ωB97M-V/SMD//B3LYP-D4 predicts that the second transition state in the aqueous cleavage of the Si-C bond of SiF3-CH2F (a cluster model of a low-k film, as made or after a plasma) by HF (3 further explicit waters, etchant at 1 mol/L, associative path; at this point: Si-C breaks and H transfer) has a Si-C Wiberg bond order (bond to the leaving group) of 0.34, an intrinsic atomic orbital charge on the central Si of 1.97 e and an intrinsic atomic orbital charge on the leaving C of -0.41 e. RPBE//rev-vdW-DF2 gives the elementary step SiH3OC(CH3)(CHC(CH3)(O))(ads) → acac(ads) + SiH3(ads) on the Cu(111) surface (acac: acetylacetonate) (remark: not checked against measurements; a lower, chelated state may have been missed) a reaction energy (each species adsorbed separately) of -0.07 eV. r²SCAN+rVV10//rev-vdW-DF2 predicts that Si3H8 adsorbed on Si-terminated tetragonal WSi2(112) precovered with 12.9 O per nm² (1.24 nm² cell) (remark: the same calculation in rev-vdW-DF2 missed its lab check on clean surfaces; the surface itself rearranges; it may split as it lands; may include a further rebuilding of the surface) has an adsorption energy (negative if bound) of -0.78 eV and a change in adsorption energy from the clean surface (positive if weaker) of -0.25 eV. r²SCAN on r²SCAN+rVV10 geometries predicts that reacted Mo(NtBu)2(NMe2)2 (turned into C12H31MoN4 (with H from the slab, with no bond to the surface)) on H_fcc/Ru(0001) at θ_H = 1 (adsorbate coverage of 0.63 per nm²) (remark: other products may be lower) has a work function with the adsorbate of 3.08 eV. binary-encounter-Bethe (BEB) theory on G0W0 levels//ωB97X-D3(BJ) predicts that gaseous Rh(acac)(chd) (name: (acetylacetonato)(1,3-cyclohexadiene)rhodium) (remark: not checked against measurements) has a total electron-impact ionization cross section at 8 eV of 0.0923 Å², a total electron-impact ionization cross section at 10 eV of 1.56 Å², a total electron-impact ionization cross section at 12 eV of 3.50 Å², a total electron-impact ionization cross section at 15 eV of 7.69 Å², a total electron-impact ionization cross section at 20 eV of 16.0 Å² and a total electron-impact ionization cross section at 30 eV of 27.9 Å². binary-encounter-Bethe (BEB) theory on G0W0 levels//ωB97X-D3(BJ) gives gaseous Y(NHMe)3 (name: tris(methylamido)yttrium) (remark: not checked against measurements) a total electron-impact ionization cross section at 8 eV of 0.00184 Å², a total electron-impact ionization cross section at 10 eV of 1.03 Å², a total electron-impact ionization cross section at 12 eV of 2.48 Å², a total electron-impact ionization cross section at 15 eV of 5.09 Å², a total electron-impact ionization cross section at 20 eV of 10.2 Å² and a total electron-impact ionization cross section at 30 eV of 16.9 Å². r²SCAN-D4/SMD//B3LYP-D4 predicts that Si–N bond scission by aqueous HF/H3PO4 in the SiN_x model cluster Si(OH)F2-NHSiH3 (microsolvated by 3 additional H2O, c(preassociated etchant) = 1 mol/L, associative path) (remark: this method missed its lab check) has a Gibbs energy of the reactant complex relative to the separated reactants (25 °C) of 18.6 kJ/mol, a Gibbs energy of the first transition state relative to the separated reactants (Si-F forms, 25 °C) of 28.8 kJ/mol, a Gibbs energy of the first intermediate relative to the separated reactants (adduct, 25 °C) of -7.5 kJ/mol, a Gibbs energy of the second transition state relative to the separated reactants (H transfer, 25 °C) of -1.7 kJ/mol, a Gibbs energy of the second intermediate relative to the separated reactants (adduct, 25 °C) of -24.5 kJ/mol and a Gibbs energy of the product complex relative to the separated reactants (25 °C) of -53.2 kJ/mol. r²SCAN with HSE06 band edges predicts that Ta_Ge in diamond-cubic germanium [Fd-3m] (optimal growth conditions for doping, Ta at -0.67 eV and Ge at 0 eV on a chemical-potential scale where the pure elements are 0) (remark: an unsure finite-size correction; not checked against measurements) has a formation energy with Fermi level at valence band top (charge +1) of 3.76 eV and a formation energy with Fermi level at valence band top (charge 0) of 3.71 eV. DD-r²SCAN predicts that a nearest-neighbor Al_Hf–Nb_Hf pair in monoclinic hafnium oxide [P21/c] (lowest formation energy configuration for each q) (remark: the pair may not be bound; the supercell may bias an open shell's anisotropy; not checked against measurements) has a lowest principal value of the elastic dipole (positive if it expands the crystal) (charge -2, Fermi level at the valence band top) of -14.5 eV, a middle principal value of the elastic dipole (positive if it expands the crystal) (charge -2, Fermi level at the valence band top) of 0.1 eV and a highest principal value of the elastic dipole (positive if it expands the crystal) (charge -2, Fermi level at the valence band top) of 4.4 eV. GGA-PBEsol predicts that the band of the Hf-Cl stretch of Cl bonded to Hf (one mode per cell) at the reacting site before the step O-HfCl2(OH)* + H2O → O-HfCl(OH)2* + HCl (earlier: HfCl4 binds at O-H and loses Cl as HCl, then H2O replaces the grafted group's Cl with OH, releasing HCl) on α-cristobalite SiO2(101) with 4.9 single silanols per nm² (1.6 nm² cell) (remark: not checked against measurements; less sure, as it couples to atoms that were held) has an infrared intensity (per cell, field normal to the surface) of 43 km/mol. harmonic transition-state theory on RPBE//rev-vdW-DF2 predicts that Cl loss from Ta(CH3)3Cl2* to give Ta(CH3)3Cl* and Cl* on the Si-terminated (10-12) facet of TaSi2 already carrying 17.7 Ta adatoms per nm² (1.53 nm² surface supercell) (remark: the surface itself rearranges; it may split as it lands; the layer has a lower arrangement that the search missed; the barrier may be far too high, as the path may not begin at the reactant's lowest pose; may be too fast, as any rise to the separated fragments isn't counted) has a log10 of the forward rate constant in s⁻¹ (200 °C) of 4.9, a log10 of the forward rate constant in s⁻¹ (300 °C) of 6.3 and a log10 of the forward rate constant in s⁻¹ (400 °C) of 7.2. LAK on r²SCAN geometries predicts that cubic BN (F-43m) with S on 3.12% of the N sites (2.7×10²¹ cm⁻³) (periodic array of neutral dopants, at the undoped r2SCAN lattice, no spin-orbit coupling) (remark: not checked against measurements) has a calculated band gap of the undoped host of 5.528 eV. rev-vdW-DF2 predicts that AlH2Cl adsorbate on NiAl(100), Al-terminated (remark: this method missed its lab check on binding energies) has a harmonic free energy of adsorption at 10 Pa (200 °C) of -1.39 eV, a harmonic free energy of adsorption at 10 Pa (300 °C) of -1.14 eV and a harmonic free energy of adsorption at 10 Pa (400 °C) of -0.89 eV. harmonic transition-state theory on rev-vdW-DF2 gives the reaction HfH(NH2)CpCl* → HfHCpCl* + NH2* on Hf/N-terminated HfN(100) (remark: this method missed its lab check on barriers) a log10 of the forward rate constant in s⁻¹ (200 °C) of 3.9, a log10 of the forward rate constant in s⁻¹ (300 °C) of 5.5, a log10 of the forward rate constant in s⁻¹ (400 °C) of 6.6 and a log10 of the backward rate constant in s⁻¹ (300 °C, per site at unit coverages) of 11.4. PBE0-D3(BJ)//ωB97X-D3(BJ) predicts that the gas-phase abstraction Rh(MeCp)(chd) + OH → Rh(cyclo[CH2CHCHCHCHCH])(MeCp) + H2O (chd: 1,3-cyclohexadiene) (remark: the same calculation in ωB97M-V missed its lab check on transition metals' reaction enthalpies) has a reaction enthalpy at 298 K of -142.5 kJ/mol. r²SCAN gives an O atom (neighbours Ga at 1.80 Å (which has 4 O), Ga at 1.92 Å (5 O), In at 2.10 Å (5 O); 2.4 Å from the defect) at an O vacancy holding one H (charge -1; as H on metal; the missing O was bonded to 1 In and 2 Ga; nearest metals Ga at 1.6 Å, In at 1.7 Å, Ga at 2.2 Å, Ga at 3.3 Å and In at 3.4 Å) in amorphous In-Ga-O with In:Ga = 1:5 (remark: such values missed their lab check; a learned potential made the glass; metals trap two of the electrons, and in HSE06 such forms are almost never as stable as charge +1; includes a lasting rearrangement of the glass) a quadrupole coupling C_Q of ¹⁷O of 5.16 MHz and a field-gradient asymmetry η of 0.84. r²SCAN ΔSCF predicts that a Zn atom (with a share of the trapped electrons; neighbours O at 1.96, 2.04 and 2.07 Å; nearest metal Zn at 2.36 Å; 3.18 Å from the defect) at interstitial H (charge -1; as a hydroxyl; nearest metals Zn at 2.3 Å, In at 2.5 Å, Ga at 2.8 Å, In at 3.0 Å and Zn at 3.2 Å) in a-In–Ga–Zn–O with cation ratio In:Ga:Zn = 5:1:6 (remark: not checked against measurements; a learned potential made the glass; it may ionize in a larger cell; metals trap two of the electrons, and in HSE06 such forms are almost never as stable as charge +1; includes a lasting rearrangement of the glass; without the cell's charged background, about 0.2 eV higher per unit of positive charge) has a core-level Zn 2p binding-energy shift (relative to its element's mean in the defect-free film) of -0.12 eV. HSE predicts that a near-interface V_O for SiO2 on polar 4H-SiC faces, model 3 (0.7 Å into the amorphous SiO2 from interface 1, the Si face, (0001), of 4H-SiC against SiO2, total charge 0, reaction: among the atoms of Si-Si + H2, a step that breaks H-H and forms Si-H and Si-H) (remark: one path at one site in one model; not checked against measurements) has a reaction energy (final less initial state) of -2.03 eV. RPBE on r²SCAN geometries predicts that an In atom inserted into amorphous Ni50Zr50 (largest-void insertion with ionic relaxation, mean of the per-site values) (remark: the same calculation in r2SCAN missed its lab check; a learned potential made the glass; single hops understate the barrier to diffusion) has a barrier of the easiest single hop of 1.14 eV. r²SCAN predicts that a nearest-neighbor Ca_Al–H_i pair in w-aluminum nitride (overall spin moment 1 μB when the defect charge is -1, 0 μB when it is -2) (remark: one charge is never the lowest (negative U); the pair isn't bound at some charges; such barriers missed their lab check, and real ones can be far lower) has a classical capture barrier from the configuration-coordinate curves (electron capture at charge -1) of 0.30 eV, a Marcus capture barrier (electron capture at charge -1) of 0.46 eV and a Marcus capture barrier (hole capture at charge -2) of 0.31 eV. RPBE//r²SCAN+rVV10 gives the reaction Cl* + SiMe3* → SiMe3Cl (ligand's removal by a reducing agent's fragment; following SiMe3Cl → SiMe3* + Cl*; the grafted Si is bonded to three Ta of the surface) on bare Ta(110) (1.23 nm² cell) (remark: not checked against measurements) a reaction energy (to the separated products) of 1.15 eV. harmonic transition-state theory on rev-vdW-DF2 predicts that the reaction Cu(hfac)2* → Cu(CF3C(O)CC(CF3)O)(hfac)* + H* on Al-terminated θ-CuAl2(001) precovered with 2.7 C2H5 per nm² (1.83 nm² cell, hfac: hexafluoroacetylacetonate) (remark: this method missed its lab check on clean surfaces' barriers; the surface itself rearranges; a lower path, on which other bonds change too, may exist; may be too fast, as any rise to the separated fragments isn't counted; further bonds break past the saddle) has a log10 of the reaction probability per collision from the gas (300 °C, if the layer doesn't block it) of 0.0. r²SCAN+rVV10//rev-vdW-DF2 gives Co/Si-terminated CoSi2(110) with adsorbed CHN(CH)CH2CH2N (remark: the same calculation in rev-vdW-DF2 missed its lab check) a formation energy (against CH4(g), NH3(g) and H2(g)) of 4.44 eV. r²SCAN+rVV10 predicts that the etch step (*N)(*O)2SiF + H2O(g) → (*O)2SiF(OH) + *NH (H2O breaking the Si-N back bond) on amorphous Si2N2O with NH2, OH and NH surface densities of 1.7, 3.4 and 3.4 nm⁻², respectively (Si site, starting neighbours F 1.59 Å, O 1.62 Å, O 1.62 Å, N 1.70 Å, the 1.70 Å bond breaks, 1.18 nm² surface cell) (remark: not checked against measurements; its edge-sharing tetrahedra may be unusually reactive; one patch of a glass that a learned potential made; one site of one small amorphous model; the path runs on past a lower adduct; the surface is metastable, as it has a lower form) has a reaction energy (from the separated reactants to the product) of -0.33 eV. r²SCAN predicts that a Si vacancy with added 4 H near the interface of Si3N4 on Si(001) (in the silicon, 3.8 Å away from interface 1) (remark: one site in one model; the defect moves or rebonds away from this site; includes a wider rearrangement of the stack; its rebonding leaves an atom further out short of a bond; not checked against measurements) has a binding energy (positive if bound) relative to 4 separate atoms of interstitial H 8.5 Å into the Si (Fermi level at mid-gap of Si) of 8.15 eV. r²SCAN predicts that an O atom (bonded to 1 In, 1 Ga and 2 Zn; to 1 In and 2 Zn without the defect; 2.61 Å from the defect) at interstitial H (charge -1; as H on metal; nearest metals Zn at 1.6 Å, Zn at 1.7 Å, Ga at 2.5 Å, Zn at 2.5 Å and Ga at 3.0 Å) in a-In–Ga–Zn–O with cation ratio In:Ga:Zn = 2:1:3 (remark: not checked against measurements; a learned potential made the glass; usually not the lowest form at this charge; without the cell's charged background, about 0.2 eV higher per unit of positive charge; with the core hole its sign may differ) has an initial-state O 1s binding-energy shift (relative to its element's mean in the defect-free film) of -0.32 eV and an initial-state O 1s binding-energy shift (relative to the same atom without the defect) of 0.21 eV. TASK gives a Ge vacancy near the interface of GeO2 on Ge(001) (8.4 Å into the Ge from interface 2, at a site bonded to 4 Ge) (remark: one site in one model; not converged with the cell's size; the same calculation in HSE06 missed its lab check) a transition level above valence band of Ge (-1/-2) of 0.18 eV and a transition level above valence band of Ge (-2/-3) of 0.59 eV. r²SCAN-D4//ωB97X-D3(BJ) gives the gas-phase dissociative electron attachment e⁻ + TeMe(NHtBu) → TeMe⁻ + NHtBu (remark: not checked against measurements) a thermochemical threshold energy at 0 K of 0.23 eV. ωB97X-D3(BJ) predicts that the TS for gas-phase activation of H2O by MoBr4 via oxidative addition to form MoH(OH)Br4 (along the triplet reaction path) has a magnitude of the imaginary frequency of 374 cm-1, a Br-O distance (additional bond between the two reactants) of 2.61 Å, a Br-O Mayer bond order (additional bond between the two reactants) of 0.17, a total Hirshfeld charge on the first reactant's atoms of -0.02 e and a net spin population on the first reactant's atoms of 1.29. LC-ωPBE-D3(BJ)/SMD//B3LYP-D4 predicts that Si–Si bond cleavage by water in the Si cluster model SiH(SiH3)2-SiH3 in the aqueous phase (no extra explicit waters, [etchant] = 1 mol/L, direct path with no adduct formed) (remark: this method missed its lab check; the change with temperature is unreliable) has a log10 of the Eyring rate per bond in s⁻¹ (80 °C, in pure water) of -17.0 and a log10 of the Eyring rate per bond in s⁻¹ (160 °C, in pure water) of -12.3. r²SCAN-D4/SMD//B3LYP-D4 gives the aqueous cleavage of the Si-O bond of SiH3-OSiH3 (a cluster model of hydrogen silsesquioxane) by OH⁻ (3 further explicit waters, etchant at 1 mol/L, associative path) (remark: this method missed its lab check) a Gibbs energy barrier at 25 °C (largest rise from the reactants or any minimum reached first) of 28.4 kJ/mol and a log10 of the Eyring rate per bond in s⁻¹ (25 °C, 1 mol/L of etchant) of 7.8. HISS gives Rh on Ti's site in rutile TiO2 [P42/mnm] (net spin 3 μB at charge +2 and 2 μB at charge +1) (remark: the carrier changes its orbital on the way; depends on the cell's size; from an extrapolated curve; such barriers missed their lab check, and real ones can be far lower) a Marcus capture barrier (electron capture at charge +2) of 1.22 eV.